DFT results

formula, case, theory, remark, Mg solution energy with rocksalt MgO as source and monoclinic ZrO2 as sink [eV per Mg]
"freestanding (100)-oriented ZrO2 thin film 6 cation layers thick, cut from the ferroelectric orthorhombic Pca2_1 phase", "polar c direction, nothing adsorbed, each 51 Å² 1×2 cell with 1 O vacancy and 1 Mg in place of Zr, Mg in the second cation plane from the top", one-shot HSE06 on r²SCAN+rVV10 orbitals and geometries, not checked against measurements, 0.663